DFT results

## tantalum nitride TaN in P-6m2, cleavage along a (10-10) plane doped with V at Ta sites, WC structure type, 2.95 V/nm² = 1 per 4 primitive 2D cells, no net cell charge, interplanar spacing at the cut 1.70 Å, terminations N and Ta on the two faces
PBEsol on rescaled r2SCAN geometries results
remark: not checked against measurements; may be of another magnetic state; the clean faces are a reconstruction, which may need heat to form
change in the relaxed work of separation per V atom (its segregation energy from the crystal to the new surface, negative if it embrittles): 0.20 eV
relative change in the relaxed work of separation (from the pure crystal's): 2.3 %
relaxed work of separation (both faces together): 4.29 J/m²